First-principles data

Crystal & Space group & Case & Theory & Remark & Result \\
\hline
triclinic Sc$_{6}$As$_{3}$PS$_{2}$ & No. 2 & N atom occupying a S lattice site, on 1 of 6 sublattice sites & HSE06 & - & density of states within about 0.4 eV of the Fermi level 0.225 states/eV per atom \\
monoclinic CaCdV$_{2}$O$_{7}$ & No. 5 & - & GGA-PBEsol & - & mean electronic relative permittivity 4.242; long-wavelength refractive index (mean over directions) 2.060 \\
(11$\bar{2}$0)-oriented delta-Pd$_{2}$Al$_{3}$ surface & - & 6.3-Å-thick slab & r2SCAN+D3(BJ) & - & work function 4.69 eV \\
monoclinic HfTiS$_{4}$ & No. 12 & - & HSE06+D3 & - & lattice constant a 13.30 Å; lattice constant b 3.509 Å; lattice constant c 6.074 Å; density 4.666 g/cm³; mean distance to the nearest neighbour 2.442 Å; β of the conventional cell 117.0 ° \\
rhombohedral CoSnF$_{6}$ & No. 148 & Cu atom occupying a Co lattice site, on 1 of 4 sublattice sites & HSE06 & - & calculated gap between filled and empty levels 2.731 eV; net spin moment of the cell 10 μB; largest spin moment on one atom 2.793 μB \\
trigonal MoSi$_{5}$C$_{6}$ & No. 156 & neutral Si vacancy (site 3 of 5), 48-site supercell, all Δμ = 0 relative to the elemental phases & GGA-PBEsol & - & formation energy 7.09 eV \\
(001)-oriented orthorhombic Ta$_{5}$Ru$_{6}$Cu surface & No. 71 & 19.7-Å-thick slab & GGA-PBEsol & - & density of states within about 0.2 eV of the Fermi level 0.587 states/eV per atom \\
cubic RhCoAl$_{2}$ & No. 225 & Ru atom occupying a Co lattice site, on 1 of 8 sublattice sites & r2SCAN+rVV10 & doubtful & substitution energy -0.82 eV \\